Calculations on a pair of neutral Cu and Pt atoms in vacuum (pair energy minus the sum of the isolated-atom energies, lowest state found) with scalar-relativistic Hartree-Fock (remark: not checked against measurements) yield an interaction energy (0.8 Å apart) of 446.3 eV and an interaction energy (0.9 Å apart) of 267.8 eV.
With r2SCAN, we obtain for an O atom (bonded to 2 Ga and 1 Zn; 2.67 Å from the defect) at an O vacancy holding one H (charge +1; as H on metal; the missing O was bonded to 2 Ga and 1 Zn; nearest metals Ga at 1.8 Å, Ga at 1.9 Å, Zn at 2.6 Å, Zn at 3.0 Å and Zn at 3.2 Å) in InGaZnO4 (amorphous, low density, 5.24 g/cm³) (remark: not checked against measurements; a learned potential made the glass; without the cell's charged background, about 0.2 eV higher per unit of positive charge; with the core hole its sign may differ) an initial-state O 1s binding-energy shift (relative to its element's mean in the defect-free film) of 0.24 eV and an initial-state O 1s binding-energy shift (relative to the same atom without the defect) of 0.35 eV.
Calculations on the gas-phase dissociation ZrCp(NH2)3 → Zr(NH2)3 + Cp with r2SCAN-D4//ωB97X-D3(BJ) (remark: not checked against measurements) yield a bond dissociation energy at 0 K of 3.88 eV.
With r2SCAN with HSE06 band edges, we obtain for a Ga dopant on a Si site (Ga(Si)) in CN4Si2 (space group Aea2, no. 41) (μ_Ga − μ_Ga(elemental) = -1.3 eV, μ_Si − μ_Si(elemental) = -2.98 eV) (remark: the host itself is unstable; the chemical potentials are unsure; not checked against measurements) a formation energy with Fermi level at valence band top (charge -1) of 3.19 eV and a formation energy with Fermi level in mid gap of 0.30 eV.
With CCSD(T)//PBE0-D3(BJ), we obtain for the gas-phase reaction [GaHMe2]2 → 2 GaHMe2 (remark: not checked against measurements) a dissociation enthalpy at 298 K of 102.7 kJ/mol.
With r2SCAN+rVV10, we obtain for a (0001)-cut slab of B4 (wurtzite, P63mc) ZnO with 2 cationic layers and vacuum on both sides (cell: 2×2, cell area: 36 Å², adsorbates per cell: 2 × (F⁻ on positive face + H⁺ on negative face)) (remark: not checked against measurements) a surface energy (mean of both faces, relative to the crystal and free HF at 0 K) of 0.42 J/m² and an energy relative to the bulk wurtzite (P63mc) phase and free HF at 0 K of 234.7 meV per cation.
With HISS, we obtain for H_i defect in amorphous In-Ga-Zn oxide, cation ratio In:Ga:Zn = 4:2:3 (remark: a learned potential made the glass; leaves out levels buried in the valence band) a standard deviation over sites of the filled Kohn-Sham level of H (charge -1) of 0.25 eV.
With r2SCAN+rVV10//rev-vdW-DF2, we obtain for HCHO* → CH2* + O* on the Si-terminated Mo3Si(110) surface (remark: the same calculation in rev-vdW-DF2 missed its lab check) an activation barrier from the adsorbed reactant of 0.71 eV and an energy of the transition state relative to the gas-phase reactant of -0.66 eV.
Calculations on the gas-phase dissociation RuHCl → RuCl + H with CCSD(T)//ωB97X-D3(BJ) (remark: not checked against measurements; a ground state's spin is unsure) yield a bond dissociation energy at 0 K of 2.52 eV.
Calculations on bond scission in CCCCC* to give CCCC* and a carbon adatom on the Si-terminated IrSi(011) facet (axes ordered b < a < c) with r2SCAN+rVV10//rev-vdW-DF2 (remark: the same calculation in rev-vdW-DF2 missed its lab check) yield an activation barrier from the adsorbed reactant of 1.80 eV.
With ωB97M-V/SMD//B3LYP-D4, we obtain for the intermediate in the aqueous cleavage of the Si-Si bond of Si(OH)F-Si on an edge of a ten-atom cage cut from silicon and capped with H, as on a (100) face (a cluster model of silicon) by water (3 further explicit waters, in pure water, direct path with no adduct; at this point: with the bond broken and a new group on the center) an intrinsic atomic orbital charge on the central Si of 1.62 e and an intrinsic atomic orbital charge on the leaving Si of -0.37 e.
With rev-vdW-DF2 on r2SCAN+rVV10 geometries, we obtain for one Re atom on free-standing monolayer h-BN with a single B vacancy whose 3 rim atoms are replaced by O (remark: the same calculation in r2SCAN+rVV10 missed its lab check; the top is a crossing of two electronic states) an energy relative to an adatom on the pristine sheet (at the transition state for passing through) of 1.46 eV.
With HSE06 on r2SCAN geometries, we obtain for an H atom (of a hydroxyl; nearest O at 1.001 and 1.71 Å; its O has Ga at 1.96 Å (which has 4 O), In at 2.27 Å (6 O), In at 2.30 Å (6 O)) at interstitial H (charge +1; as a hydroxyl; nearest metals Zn at 2.4 Å, In at 2.6 Å, Ga at 2.6 Å, In at 2.8 Å and In at 3.1 Å) in amorphous In-Ga-Zn oxide (In:Ga:Zn = 5:1:3) (remark: such values missed their lab check, which had only other elements; a learned potential made the glass) a quadrupole coupling C_Q of ²H of 0.190 MHz and a field-gradient asymmetry η of 0.08.
Calculations on HCO(a) → CO(a) + H(a) on the W(110) facet with rev-vdW-DF2 (remark: this method missed its lab check) yield an activation barrier from the adsorbed reactant of 0.92 eV.
Calculations on the removal of one surface atom as YF3(g) on (111) surface of cubic bixbyite Y2O3, initially clean, following adsorption of 3.1 HF nm⁻² (1.94 nm² surface cell) with rev-vdW-DF2//r2SCAN+rVV10 (remark: not checked against measurements; an upper bound) yield a removal energy (at the easiest site found, with any ligands taken from the surface) of 6.49 eV.
Calculations on Sc adsorbed on free-standing single-layer 2H-WSe2 with dielectric-dependent range-separated hybrid r2SCAN yield a most stable charge with Fermi level in mid gap of 1 e, a highest stable charge of 2 e and a lowest stable charge of 0.00 e.